Calculated properties

* Na3AsS4 [Pmn21]: HSE06 median energy of the optical transitions 7.934 eV
* Pd2AuAgSn4 [P2/m], neutral Au-on-Sn antisite (next to 1 Ag, 2 Au and 3 Pd), 32-atom cell, from the pure elements: HSE06 (remark: doubtful: it includes the strain energy of another functional's geometry) defect formation energy 0.98 eV